DFT results

compound & symmetry & method & result \\
\hline
Fe3Hf2Ir & #166 & r²SCAN & V/N 15.2 Å³ per atom \\
Al3Ca3Ga8 & #71 & r²SCAN & number of 4s electrons per gallium atom in filled states 1.1; Ga 4s-band center vs. EF (occupied states) -6.66 eV; number of 4p electrons per gallium atom in filled states 2.4; Ga 4p-band center vs. EF (occupied states) -3.48 eV; number of 3p electrons per aluminum atom in filled states 2.2; Al 3p-band center vs. EF (occupied states) -3.86 eV \\